hexagonal SrAgAs (space group P6₃/mmc); QSGW with the vertex; minimum direct band gap from QSGW with vertex corrections: 0.49 eV